Simulation summary

Task: estimate the DFT (r2SCAN) result for α-Ga2O3 (R-3c) with Nb/(Nb+Ga) = 3.12% (1.3×10²¹ cm⁻³) (non-SOC calculation, ordered array of neutral impurities, host at its undoped r2SCAN lattice constants) (remark: not checked against measurements; dopant states pin the Fermi level, so the carrier count is an estimate).
Answer: mean energy of the second-lowest majority-spin niobium d level in the conduction band above the valence band maximum 4.85 eV, bottom of the second-lowest majority-spin niobium d level in the conduction band above the valence band edge 4.81 eV, top of the second-lowest majority-spin Nb d-derived conduction-band level, measured from the valence band maximum 4.86 eV, occupation of the second-lowest resonant Nb d level in the conduction band, spin-majority channel 0.0 % and fraction of the second-lowest majority-spin Nb d conduction-band state localized on Nb 80 %